DFT results

Ba2Ag8Se7 (space group Pmn21, #31) by r2SCAN → volume 24.7 Å³/atom
C17H15BrO (space group C2, #5) by r2SCAN+rVV10 → enthalpy of formation -0.04 eV atom⁻¹